Calculated properties

## surface Co(CO)₃(NO) splitting into Co(CO)₃ and NO, all adsorbed, on Al/Co-terminated CoAl(110) precovered with 4.4 CO per nm², 0.91 nm² cell
rev-vdW-DF2 results
remark: the saddle has no imaginary mode on a rigid slab
TS Co···N distance (bond cleavage): 2.64 Å
net adsorbate charge at the transition state from Bader analysis: -2.41 e
change in forward activation energy on including zero-point energy: -0.06 eV